Relaxed structures from a DFT study of W on Hf's site next to Zr on Hf's site in HfO2 (P21/c)

They can include metastable forms, forms that only their symmetry keeps from distorting, and reference structures, such as a clean host or a free molecule. Many lattices were held, and may come from another functional. Learned potentials proposed many of the starting structures, and made any amorphous part.

A supercell with the defect (46 Hf, 96 O, 1 W and 1 Zr atoms, charge +2), relaxed in r2SCAN:
144
Lattice="-4.2489 10.3633 -5.2169 4.2489 10.3633 5.2169 11.0918 -5.1816 -5.2374" pbc="T T T"
W 7.748 5.425 -8.941
O 6.264 6.45 -8.056
O 6.714 3.913 -7.744
O 6.63 8.997 -7.731
O 8.425 6.005 -7.118
O 3.405 6.088 -7.056
O 8.48 0.876 -7.038
O 8.49 11.231 -7.04
Hf 5.083 10.157 -6.752
Hf 5.069 4.947 -6.739
Hf 7.311 2.382 -6.309
Hf 2.198 7.565 -6.321
Hf 7.303 7.585 -6.303
O 9.036 -1.73 -6.051
O 9.026 3.475 -6.051
O 3.898 3.473 -6.018
O 9.026 8.628 -6.047
O -1.212 8.659 -6.01
O 3.904 8.662 -6.026
O 10.846 1.257 -5.353
O 5.741 6.447 -5.385
O 10.831 6.434 -5.356
O 10.862 11.658 -5.35
O 10.9 -3.958 -5.305
O 5.734 1.257 -5.337
O 0.602 6.463 -5.331
O 0.604 11.627 -5.327
O 5.75 11.622 -5.344
O 6.218 3.92 -5.12
O 1.108 9.11 -5.113
O 6.232 9.101 -5.118
O 8.07 6.872 -4.463
O 8.055 1.721 -4.436
O 2.944 6.882 -4.439
O 2.934 12.076 -4.424
O 8.063 12.086 -4.423
O -2.226 11.966 -4.338
Hf 9.743 -2.347 -4.169
Hf -0.451 7.962 -4.162
Hf 4.65 2.798 -4.132
Hf 9.772 2.802 -4.143
Hf 4.649 7.989 -4.142
Hf 9.768 7.995 -4.142
Hf -0.411 13.188 -4.111
Hf 4.658 13.172 -4.141
Hf 9.76 13.169 -4.127
Hf 6.865 0.221 -3.713
Hf 11.986 0.213 -3.715
Hf 1.764 5.399 -3.707
Hf 6.876 5.392 -3.711
Hf 11.98 5.398 -3.716
Hf 1.758 10.582 -3.707
Hf 6.868 10.582 -3.702
Hf 11.978 10.586 -3.708
Hf 6.873 15.762 -3.711
O -1.789 9.54 -3.452
O 8.584 -0.866 -3.433
O 3.456 4.281 -3.394
O 8.592 4.301 -3.425
O 3.45 9.469 -3.41
O 8.584 9.486 -3.427
O 3.478 14.67 -3.415
O 8.592 14.66 -3.406
O 5.298 1.331 -2.725
O 10.427 1.329 -2.737
O 0.193 6.512 -2.732
O 5.299 6.504 -2.747
O 10.421 6.522 -2.738
O 0.151 11.687 -2.726
O 5.292 11.694 -2.73
O 10.418 11.73 -2.722
O 5.314 16.876 -2.726
O 5.792 -1.33 -2.51
O 5.787 3.846 -2.501
O 10.917 3.848 -2.51
O 0.666 3.852 -2.518
O 0.576 9.032 -2.525
O 5.78 9.03 -2.506
O 10.905 9.044 -2.514
O 0.681 14.205 -2.509
O 5.798 14.212 -2.508
O 2.498 0.875 -1.797
O 7.622 0.882 -1.825
O 2.499 6.047 -1.81
O 7.625 6.067 -1.832
O 12.739 6.061 -1.83
O 2.477 11.224 -1.811
O 7.619 11.246 -1.822
O 2.512 16.428 -1.814
Hf 4.228 -0.213 -1.533
Hf -0.898 4.98 -1.532
Hf 4.217 4.963 -1.529
Hf 9.336 4.965 -1.535
Hf 4.211 10.143 -1.525
Hf -0.882 10.154 -1.494
Hf 9.329 10.151 -1.529
Hf -0.887 15.336 -1.522
Hf 4.233 15.325 -1.535
Zr 1.315 2.4 -1.141
Hf 6.445 2.373 -1.099
Hf 11.566 2.378 -1.099
Hf 1.319 7.55 -1.093
Hf 6.44 7.557 -1.103
Hf 11.541 7.56 -1.109
Hf 1.325 12.739 -1.088
Hf 6.429 12.731 -1.096
Hf 1.352 17.9 -1.101
O 3.031 3.443 -0.757
O 8.153 3.472 -0.807
O 13.331 3.454 -0.808
O 3.024 8.645 -0.806
O 8.151 8.657 -0.807
O 3.035 13.829 -0.818
O 4.872 6.436 -0.129
O 9.988 6.44 -0.125
O 4.859 11.622 -0.119
O 0.243 3.921 0.114
O 5.353 3.922 0.115
O 10.486 3.923 0.096
O 0.247 9.109 0.106
O 5.344 9.103 0.118
O 10.478 9.103 0.096
O 0.233 14.304 0.108
O 5.352 14.301 0.097
O 0.31 19.589 0.229
O 2.072 6.881 0.793
O 7.191 6.898 0.787
O 12.32 6.882 0.77
O 2.055 12.09 0.799
O 7.178 12.072 0.797
O 2.067 17.287 0.813
Hf 3.784 7.979 1.082
Hf 8.905 7.991 1.075
Hf 3.776 13.177 1.066
Hf 6.02 5.405 1.503
Hf 6.004 10.572 1.516
O 2.587 4.256 1.821
O 2.608 9.488 1.804
O 7.713 9.481 1.809
O 2.606 14.688 1.792
O 4.44 6.498 2.484
O 4.419 11.696 2.487
O 4.913 9.022 2.758
Hf 3.341 10.158 3.672
